| Formula | Space group | Theory | Result | lab value |
|---|---|---|---|---|
| Ta4MnFe | P4/nmm | r2SCAN meta-GGA | ρ 14.37 g cm⁻³; decomposition energy (negative if stable) 82 meV per atom; cohesive energy 6.62 eV/atom; Fermi-level density of states 0.66 per eV per atom | - |
| Al1 N1 Zn1 | P6₃mc, No. 186 | r2SCAN meta-GGA | ρ 4.24 g cm⁻³; decomposition energy (negative if stable) 453 meV per atom; cohesive energy 3.92 eV/atom; Fermi-level density of states 0.07 per eV per atom | - |
| (NH4)5KTa6Cl20 | Cm | r2SCAN meta-GGA | ρ 3.39 g cm⁻³; decomposition energy (negative if stable) 13 meV per atom; cohesive energy 3.84 eV/atom | - |
| Au3 S3 Y1 | P6₃/mmc, No. 194 | r2SCAN+rVV10 | ρ 7.97 g cm⁻³; decomposition energy (negative if stable) 226 meV per atom; cohesive energy 4.25 eV/atom | - |
| C1 O1 Zn4 | P2₁, No. 4 | r2SCAN meta-GGA | ρ 5.85 g cm⁻³; decomposition energy (negative if stable) 111 meV per atom; cohesive energy 3.16 eV/atom; Fermi-level density of states 0.19 per eV per atom | - |
| Cu1 Nb1 Sb1 Si1 | Pmmn, No. 59 | r2SCAN+rVV10 | ρ 7.42 g cm⁻³; decomposition energy (negative if stable) 195 meV per atom; cohesive energy 4.84 eV/atom; Fermi-level density of states 0.25 per eV per atom | - |
| Hf2 O7 W1 | P2₁, No. 4 | r2SCAN+rVV10 | ρ 9.20 g cm⁻³; decomposition energy (negative if stable) 41 meV per atom; cohesive energy 7.38 eV/atom | - |
| double perovskite LiLa₂TaO₆ | - | r2SCAN meta-GGA | ρ 7.21 g cm⁻³; decomposition energy (negative if stable) 3 meV per atom; cohesive energy 6.84 eV/atom | - |
| rubidium ferrite | P4₂/ncm, No. 138 | r2SCAN+U | ρ 3.89 g cm⁻³ | - |
| TeS2 | P2/c | r2SCAN+D4 | ρ 3.79 g cm⁻³; decomposition energy (negative if stable) 65 meV per atom | - |
| Bi14 Mo5 O36 | C2, No. 5 | r2SCAN+rVV10 | ρ 8.08 g cm⁻³; decomposition energy (negative if stable) 6 meV per atom; cohesive energy 4.77 eV/atom | - |
| TaCoSi2 | Cmce | r2SCAN meta-GGA | ρ 9.58 g cm⁻³; decomposition energy (negative if stable) 27 meV per atom; cohesive energy 6.03 eV/atom; Fermi-level density of states 0.39 per eV per atom | - |
| chromium trioxide | Ama2, No. 40 | r2SCAN meta-GGA | ρ 2.82 g cm⁻³; decomposition energy (negative if stable) 38 meV per atom; cohesive energy 4.64 eV/atom | density 2.8 g/cm³, cohesive energy 1733.6 kJ/mol (298 K) |
| O18 Sr5 V6 | Pmmm, No. 47 | r2SCAN meta-GGA | ρ 5.19 g cm⁻³; decomposition energy (negative if stable) 69 meV per atom; cohesive energy 5.98 eV/atom; Fermi-level density of states 0.21 per eV per atom | - |
| Ni1 Pt1 S2 | P4₂/mmc, No. 131 | r2SCAN+rVV10 | ρ 7.66 g cm⁻³; decomposition energy (negative if stable) 94 meV per atom; cohesive energy 4.71 eV/atom; Fermi-level density of states 0.44 per eV per atom | - |
| Ga3CrTe6 | Cm | r2SCAN+rVV10 | ρ 5.51 g cm⁻³; decomposition energy (negative if stable) 43 meV per atom; cohesive energy 3.14 eV/atom | - |
| C4 Cr1 Mn1 Y2 | Pmm2, No. 25 | r2SCAN meta-GGA | ρ 5.38 g cm⁻³; cohesive energy 5.98 eV/atom; Fermi-level density of states 0.296 per eV per atom | - |
| Al1 In1 S1 Se2 | P6₁, No. 169 | r2SCAN+rVV10 | ρ 4.32 g cm⁻³; decomposition energy (negative if stable) 39 meV per atom; cohesive energy 3.86 eV/atom | - |
| Nb2 O6 Se1 | Imm2, No. 44 | r2SCAN+rVV10 | ρ 4.48 g cm⁻³; decomposition energy (negative if stable) 200 meV per atom; cohesive energy 5.91 eV/atom; Fermi-level density of states 0.06 per eV per atom | - |
| B1 Co1 Fe3 Lu1 | P6/mmm, No. 191 | r2SCAN meta-GGA | ρ 8.94 g cm⁻³; decomposition energy (negative if stable) 100 meV per atom; cohesive energy 5.07 eV/atom; Fermi-level density of states 0.46 per eV per atom | - |
| YbVO2 | Fd-3m | r2SCAN meta-GGA | ρ 9.19 g cm⁻³; cohesive energy 5.76 eV/atom | - |
| Be1 La1 Si2 | P3̄m1, No. 164 | r2SCAN meta-GGA | ρ 4.32 g cm⁻³; decomposition energy (negative if stable) 191 meV per atom; cohesive energy 4.63 eV/atom; Fermi-level density of states 0.32 per eV per atom | - |
| CaMnFeHfO6 | P21 | r2SCAN meta-GGA | ρ 6.54 g cm⁻³; decomposition energy (negative if stable) 49 meV per atom; cohesive energy 6.07 eV/atom | - |
| AgRuTaO5 | P21/c | r2SCAN meta-GGA | ρ 8.33 g cm⁻³; decomposition energy (negative if stable) 54 meV per atom; cohesive energy 5.70 eV/atom; Fermi-level density of states 0.12 per eV per atom | - |